Calculated properties

monoclinic ordered Mg0.25Hg0.75S0.5Te0.5 (Pm, #6); HISS+SOC; theoretical smallest direct gap 0.615 eV; hole mass (harmonic mean over directions) 0.180 m_e
trigonal KNaTeBr6 (P312, #149), +1% [11-20] uniaxial strain; PET-OMat-S (machine-learned potential); energy relative to the unstrained cell 0.116 meV/atom; uniaxial stress, positive in tension 0.092 GPa
hexagonal ScHfN2 (P63/mmc, #194); HSE06; theoretical band gap 0.00 eV
rhombohedral ordered PbGe0.5Sn0.5 (R-3m, #166); PET-MAD-S 1.6 (machine-learned potential); shear modulus (Hill average) 15.38 GPa; Young's modulus (Hill average) 41.04 GPa; elastic constant C11 64.86 GPa; elastic constant C12 30.33 GPa; elastic constant C13 27.91 GPa; elastic constant C33 68.59 GPa
tetragonal ordered Hf0.5Zr2.5Rh2Cu (I4mm, #107), biaxially strained by +1.5% in the (110) plane; HSE06; theoretical band gap 0.00 eV
tetragonal NiCoS2 (P-4m2, #115), +1% [100] uniaxial strain; r2SCAN+rVV10; volume 16.3 Å³ per atom
Ti6O (P-31m), +2% biaxial strain in the (11-20) plane; PBEsol; theoretical band gap 0.00 eV
tetragonal Pb3HgSe4 (P4/mmm, #123); PBEsol; formation energy -0.40 eV per atom
Pb2CdI6 (P-31m); HSE06+D3; volume 42.2 Å³ per atom
Mg3ZnO4 (Imm2); DSH; theoretical band gap 5.93 eV
monoclinic molybdenum diarsenide (C2/m, #12), sheared by +4.5% between the [001] and [010] axes; PBEsol; theoretical band gap 0.00 eV [observed: unstrained MoAs2 (C2/m): band gap 0 eV (a metal, no gap)]
rhombohedral Ni4Au (R-3m, #166), at 6 GPa; HSEsol (remark: doubtful: the cell isn't fully relaxed); net magnetic moment 0.70 μB per atom
orthorhombic TaVMo2 (Cmmm, #65); PBEsol; resistivity at 300 K 7.3 μΩ cm
monoclinic Y2Cu2Sn (P2/m, #10); GAM (remark: doubtful: it relaxed to a cell whose proportions differ from the given one's by over 8%); volume 21.9 Å³ per atom
rhombohedral CsTlBa2Br6 (R3, #146); PET-OMat-S (machine-learned potential); formation energy -1.98 eV per atom
K2PtS2 (Cmc21), at 1 GPa; r2SCAN; static dielectric constant 7.9
TaIr (Cmmm); HSE06; lowest optical phonon at the zone centre (negative if imaginary) 46.90 cm⁻¹
rhombohedral YLuO3 (R32, #155); PBEsol; elastic constant C33 190.1 GPa; elastic constant C44 70.04 GPa; Poisson's ratio (Hill average) 0.307; longitudinal speed of sound in a polycrystal 5.724 km/s; transverse speed of sound in a polycrystal 3.023 km/s; elastic Debye temperature 419.0 K
tetragonal Cs2RhClBr5 (I4mm, #107); OFR2; density of states within about 0.2 eV of the Fermi level 0.958 states/eV per atom; spin polarisation near the Fermi level -66.37 %; largest spin moment on one atom 0.524 μB
orthorhombic MnPd5 (Cmmm, #65); PBEsol; volume 14.4 Å³ per atom
tetragonal SrMgAsBr (P4/nmm, #129); MACE-MPA-0 (machine-learned potential); formation energy -1.28 eV per atom
orthorhombic barium silicide, -1% [010] uniaxial strain; PBEsol (remark: doubtful); mean electronic relative permittivity 14.17; long-wavelength refractive index (mean over directions) 3.764
PtAgGa6 (P-6m2); PET-OMAD-S (machine-learned potential) (remark: doubtful: it relaxed to a cell whose proportions differ from the given one's by over 8%); formation energy -0.06 eV per atom
monoclinic Pd3Pt3Ag2 (P2/m, #10); vdW-DF2; density of states within about 0.4 eV of the Fermi level 1.382 states/eV per atom; energy of mixing from Pt3Ag and Pd3Ag in the R-3m structure -15.28 meV/atom
triclinic Mg3CdZn2Se6 (P1, #1); r2SCAN; hole mass (harmonic mean over directions) 0.412 m_e; highest zone-centre vibration of the computed cell 298.0 cm⁻¹; energy of mixing from Mg2ZnSe3 and Cd2ZnSe3 in the Cc structure 0.224 meV/atom
tetragonal TiSi2C3 (I-4m2, #119), +0.75% [001] uniaxial strain; r2SCAN; energy relative to the unstrained cell 0.515 meV/atom; uniaxial stress, positive in tension 2.035 GPa
orthorhombic cadmium metatantalate (Imm2, #44), fixed ZnTa2O6 cell; PBEsol; static dielectric constant 54.5
Ti3MoIr2 (Cmmm), -1% biaxial strain in the (001) plane; r2SCAN; volume 14.8 Å³ per atom
tetragonal VPt3Zn2 (P4/mmm, #123); HSE06; elastic constant C33 282.9 GPa; elastic constant C44 98.52 GPa; Poisson's ratio (Hill average) 0.312; longitudinal speed of sound in a polycrystal 4.676 km/s; transverse speed of sound in a polycrystal 2.443 km/s; elastic Debye temperature 336.5 K
monoclinic ZnAu2Sn (Pm, #6); PBEsol; density of states within about 0.2 eV of the Fermi level 0.309 states/eV per atom; mean Fermi velocity 9.353 10⁵ m/s; Drude plasma energy (mean over directions) 7.001 eV; resistivity times mean free path, ρλ (mean over directions) 11.47 10⁻¹⁶ Ω m²
tetragonal LaAgZnGa2 (I-4m2, #119); PBEsol; bulk modulus 86 GPa
ilmenite-type calcium metastannate; PBEsol; static dielectric constant 11.0 [observed: CaSnO3 (Pnma): static permittivity 14 (ceramic)]